Calculated properties

crystal & system & method & remark & log10 of the vapor pressure in Pa at 25 °C & log10 of the vapor pressure in Pa at 175 °C & log10 of the vapor pressure in Pa at 225 °C & log10 of the vapor pressure in Pa at 275 °C & equilibrium sublimation temperature at p = 1 Torr [K] \\
\hline
solid In(C5H10NOS)3 (C5H10NOS has SMILES CCN(CC)C(=O)[S-]) & molecular crystal, space group P-1, 2 formula units per primitive cell & PBE0-D4//rev-vdW-DF2 & the same calculation in rev-vdW-DF2 missed its lab check on differences between like compounds; melting and decomposition are ignored; this method overstates metal-organics' vapor pressures, on average over tenfold; a very soft mode may overstate the entropy and pressure & -7.3 & 2.3 & 4.2 & 5.7 & 444 \\